ZnIn2Te3Se in P1 | DFT-HSE06 | electronic permittivity: 7.90 | refractive index: 2.81 | birefringence: 0.093 | reflectance below the gap: 0.226 | electronic polarisability: 37.0 Å³ per formula unit